Simulation summary

compound & space group & theory & incompressibility [GPa] \\
\hline
Zr5TaIr2 & P-4m2 & PET-OMat-S (machine-learned potential) & 150 \\
In2Pd4La & I4/mmm & PET-OMat-S (machine-learned potential) & 101 \\
ordered Rb0.5K0.5ZnP & P-3m1 & MACE-MPA-0+D3(BJ) (machine-learned potential) & 38 \\
AlLaGe2 & Cmcm & DFT-PBEsol & 73 \\